Calculated properties

ωB97M-V//r2SCAN+rVV10 run on otherwise clean (10-10)-oriented In0.25Ga0.75N surface, reaction NH3(g) + CH3* → NH2* + CH4(g) (exchange with a surface group; the molecule's H atom bonds to the surface group's C atom, and the rest of the molecule stays on the surface) at a surface Ga atom, N-H at a neighbouring site, 1.39 nm² periodic surface cell (remark: not checked against measurements; a higher saddle may lie on the way; one random arrangement of the alloy; the barrier may be largely the molecule's release from another site; the saddle covers only a later part of the step) finished: activation barrier (from the adsorbed state) = 1.72 eV, transition-state energy (relative to the separated reactants) = 0.15 eV
r2SCAN+rVV10 run on zinc blende Al0.75Sc0.25N with Ca on 2.08% of the cation sites and Si on 2.08% of the cation sites, stress-free, one quasi-random Al34Sc12SiCaN48 cell finished: volume per cation site = 22.83 Å³
r²SCAN run on GaP (F-43m) with C on 1.56% of the Ga sites (3.9×10²⁰ cm⁻³), periodic array of neutral dopants, at the undoped r2SCAN lattice, no spin-orbit coupling (remark: not checked against measurements) finished: calculated change in the band gap on doping (between the host-like band edges) = -0.035 eV
DD-PBE0 on HSE06 geometries run on C (Fd-3m), Pt on C's site, charge +1, spin 1/2, about C3v symmetry, nucleus: C with 3 C at 1.49 to 1.52 Å and 1 Pt at 1.86 Å, 3.12 Å from the atom with the most spin, mean of 3 alike finished: isotropic ¹³C hyperfine coupling a = 1.96 MHz, axial ¹³C hyperfine coupling b (A∥ = a + 2b) = 4.22 MHz, net spin on the atom (in its Voronoi cell) = 0.038 electrons
HSE06 run on adatom of Cl on free-standing monolayer ZrNCl (β) (remark: a further charge may be stable) finished: highest stable charge = 0.00 e, lowest stable charge = -1 e
harmonic transition-state theory on rev-vdW-DF2 run on elementary step CH3OH* → CH3O* + H* on the Ru(10-15) surface precovered by 2.4 Me-amd nm⁻², 1.69 nm² cell, Me-amd: N,N'-dimethylacetamidinate (remark: this method missed its lab check on clean surfaces' barriers) finished: log10 of the forward rate constant in s⁻¹ (200 °C) = 8.5, log10 of the forward rate constant in s⁻¹ (300 °C) = 9.3, log10 of the forward rate constant in s⁻¹ (400 °C) = 9.9, log10 of the backward rate constant in s⁻¹ (300 °C, per site at unit coverages) = 3.6
GGA-PBEsol run on α-cristobalite SiO2(101) surface with 4.9 single silanol groups per nm², band of the Si-O stretch of OH bonded to Si (mixed with the bend of OH bonded to Si; motion of the slab's own bonds; 5 modes per cell) at the reacting site before the step O-H* + BCl3 → O-BCl2* + HCl, in-plane cell area of 1.6 nm² (remark: not checked against measurements) finished: infrared intensity (per cell, field normal to the surface) = 300 km/mol
HSE06 on r2SCAN+rVV10 geometries run on non-polar orthorhombic (Pbcn) Hf0.5Zr0.5O2 with Y on 3.12% of the cation sites and H on 1.56% of the anion sites, stress-free, one quasi-random Zr16Hf15YO63H cell (remark: not checked against measurements) finished: calculated band gap (counting any defect levels) = 6.08 eV
HSE06 run on monoclinic HfO2, substitutional Sc on the Hf site paired with substitutional Ta on the Hf site, minimum-energy configuration at every charge state (remark: the supercell may bias an open shell's anisotropy; not checked against measurements) finished: lowest principal value of the elastic dipole (positive if it expands the crystal) (charge -1, Fermi level at the valence band top) = -5.1 eV, middle principal value of the elastic dipole (positive if it expands the crystal) (charge -1, Fermi level at the valence band top) = -3.6 eV, highest principal value of the elastic dipole (positive if it expands the crystal) (charge -1, Fermi level at the valence band top) = 1.4 eV
G0W0@ωB97X-D3(BJ)//ωB97X-D3(BJ) run on gaseous S(NH2)2, name: diamidosulfur finished: binding energy of occupied level 1 (counted from the highest, with levels of like energy grouped) = 9.2 eV, binding energy of occupied level 2 (counted from the highest, with levels of like energy grouped) = 10.0 eV, binding energy of occupied level 3 (counted from the highest, with levels of like energy grouped) = 11.0 eV, binding energy of occupied level 4 (counted from the highest, with levels of like energy grouped) = 13.3 eV, binding energy of occupied level 5 (counted from the highest, with levels of like energy grouped) = 16.6 eV, binding energy of occupied level 6 (counted from the highest, with levels of like energy grouped) = 17.1 eV
RPBE on r2SCAN geometries run on orthorhombic TiSi2 (Cmcm, #63), vacancy-assisted Ge migration, replacing silicon, paired with a silicon vacancy, axes a < c < b, rich limits from the pure elements or spontaneous vacancy formation, competing compounds not considered (remark: the same calculation in r2SCAN missed its lab check; diffusion in real samples may be far faster) finished: activation energy of diffusion with equilibrium vacancies (Ti-rich) = 0.70 eV, activation energy of diffusion with equilibrium vacancies (Si-rich) = 1.39 eV
binary-encounter-Bethe (BEB) theory on G0W0 levels//ωB97X-D3(BJ) run on gaseous SnMe2, name: dimethyltin (remark: not checked against measurements) finished: electron energy at the peak of the ionization cross section = 60 eV
HISS run on ZrSiO4 (I41/amd), vacancy of Si, net spin 2 μB at charge 0 and 1 μB at charge -1 (remark: the same atoms are lower as another defect) finished: mass-weighted displacement ΔQ between the charge states (0/-1) = 2.70 amu^½ Å, largest displacement of an atom between the charge states (0/-1) = 0.36 Å
PBEsol ΔSCF on r2SCAN geometries run on monoclinic Ga2O3, substitutional Hf on the Ga site paired with the O self-interstitial, charge +1, on the Ga site with 6 O at 1.94 to 2.07 Å and the O site with 3 Ga at 1.84 to 1.94 Å, atom: Ga with 5 O at 1.82 to 2.05 Å, 2.1 Å from the defect (remark: such values missed their lab check, which had only other elements) finished: core-level Ga 2p binding-energy shift (relative to the same site in the perfect crystal) = 0.70 eV, core-level Ga 2p binding-energy shift (relative to the mean over Ga's sites in the perfect crystal) = 0.77 eV
r²SCAN run on an extra O atom in amorphous Ti42C17N41, in one cell, at the highest saddle of the easiest endless path, with nearby atoms Ti 1.80, N 2.20, Ti 2.22 Å away (remark: a learned potential made the glass) finished: Bader charge of O = -1.12 e, rough partial volume of O = 11.0 Å³, largest displacement of a host atom (one of N) = 0.80 Å
r2SCAN+rVV10 on rescaled rev-vdW-DF2 geometries run on inward diffusion of F at the Si-terminated ZrSi2(021) surface, axes c < a < b, the most weakly bound atom of an adsorbed layer of 4.9 F atoms/nm² (3 per cell), with the others left on the surface, from its most stable site up to 2.58 Å deep to that 2.58 to 5.16 Å deep (remark: not checked against measurements; metastable, as a structure with another adatom moved lies lower; the saddle leads to a state with another adatom moved; not the effective barrier, as the route passes a lower minimum that would trap the atom) finished: energy of the saddle point relative to the starting site (without zero-point energy) = 0.56 eV